Simulation summary

crystal; case; functional; remark; result
HCOOH adsorbed on Si(100)-(2×1), with one H on each dimer atom; coverage 0.85 per nm², intact; r2SCAN+rVV10; at best metastable, as a reacted form is lower in r2SCAN+rVV10; "shortest adsorbate-surface H···H contact (non-bonded) 1.77 Å; largest change in d(C–O) from the free to the adsorbed molecule -0.012 Å; largest change in d(O–H) from the free to the adsorbed molecule 0.007 Å; largest change in d(C–H) from the free to the adsorbed molecule 0.000 Å"
SiMe3(NEt2) adsorbed on amorphous SiO2 with 4.1 Si-CH3 per nm²; coverage 0.69 per nm², intact; r2SCAN+rVV10; one small patch, and a learned potential made the glass; shortest adsorbate-surface H···H contact (non-bonded) 2.00 Å
benzene adsorbed on β-Si3N4(0001) with 6.0 F and 6.0 NH per nm²; not dissociated, surface concentration 0.67E14 cm-2; r2SCAN+rVV10; -; shortest adsorbate-surface H···H contact (non-bonded) 2.23 Å
SiH2(NEt2)2 adsorbed on 4H-SiC(0001), with one OH on each top Si atom; coverage 0.56 per nm², intact; r2SCAN+rVV10; an idealized termination; shortest adsorbate-surface H···H contact (non-bonded) 2.08 Å